ZnCl2 adsorbate on a bare β-Ga2O3(010) slab, coverage 0.73 per nm², reacted: split into ZnCl (on Ga and O) and Cl (on Ga), 1 Zn-Cl bond opened
functional: RPBE-D3//r2SCAN+rVV10
remark: not checked against measurements; the surface is metastable, as it has a lower form; other products may be lower
reactive adsorption energy from the gas (negative if exothermic): -2.69 eV

ligand-exchange pathway from MoO2Br2 + AlH(CH3)2 to MoH(O)2Br + Al(CH3)2Br in the gas phase
functional: r2SCAN-D4//ωB97X-D3(BJ)
remark: not checked against measurements
reaction enthalpy at 298 K: -29.7 kJ/mol